Crystal  Symmetry  System  Functional  Remark  Result
trigonal GaAl$_2$P$_2$N  #156  -  DFT (PBEsol)  without LO-TO splitting  highest-frequency Γ mode without LO–TO splitting 660 cm-1
tetragonal MnCo$_6$Pt  #123  +1% strain applied along the [110] axis  PET-OMat-S (machine-learned potential)  -  E(ε) − E(0) 0.767 meV atom⁻¹; uniaxial stress (+ tensile, − compressive) 2.081 GPa
TiSi  Cmmm  -  DFT (PBE)  without LO-TO splitting  highest-frequency Γ mode without LO–TO splitting 351 cm-1
monoclinic Sc$_2$MgCdGa$_2$O$_8$  #6  -  DFT (PBEsol)  -  a-axis lattice constant 5.781 Å; b lattice parameter 3.305 Å; c 8.847 Å; mass per unit volume 4.971 g/cm³; average nearest-neighbor distance 1.986 Å; conventional unit-cell parameter β 102.5 degrees
cubic Si$_5$Ge$_3$  #215  -0.75% strain applied along the [110] axis  GFN1-xTB (tight binding)  -  lowest optical phonon frequency at Γ (imaginary shown as negative) 79.22 cm-1
AlInGa2O6  Cm  on the lattice of ScInGa2O6  DFT (PBEsol)  -  average nearest-neighbor distance 1.921 Å; mean bond length between the Al site and its 6 nearest neighbours 2.011 Å
Ba2FeTaO6  P4/mmm  -  MS2  not the ground state  net magnetic moment μ 0.5 μB per atom
monoclinic Al$_7$P$_3$As$_4$  #5  (001) plane strained biaxially by -2%  DFT (PBE)  -  average volume per atom 22 Å3/atom
tetragonal Ga$_2$PSb  #115  keeping the Ga$_2$AsSb lattice  optB88-vdW  without LO-TO splitting  highest-frequency Γ mode without LO–TO splitting 287 cm-1
monoclinic BiCrMn$_6$O$_{12}$  #8  -  PBE+U  -  formation enthalpy -1.9 eV/atom
trigonal WTaSe$_3$Te  #156  -  PBE+D3(BJ)  -  density of states within about 0.2 eV of the Fermi energy 0.467 states/eV per atom
rhombohedral GeVCSn  #160  P = 8 GPa  r²SCAN+rVV10  -  computed energy gap 0.0 eV
cubic MgHgBi  #216  -  r²SCAN+D3(BJ)  doubtful  avg. Fermi velocity v$_F$ 8.202 10⁵ m/s
CaSnF2I2  -  sheet  HSE06 hybrid DFT  doubtful: the step to a band edge, which was taken from another method's bands, may not hold here  VBM depth below vacuum 6.6 eV
SnGeC14  P-4m2  -1% biaxial strain in the (001) plane  RPBE+D3  -  E(ε) − E(0) 3.343 meV atom⁻¹; average in-plane stress (tensile positive) -6.732 GPa
orthorhombic HfSiO$_4$  #69  (100) plane strained biaxially by +2.4%  DFT (PBEsol)  -  average in-plane stress (tensile positive) 3.040 GPa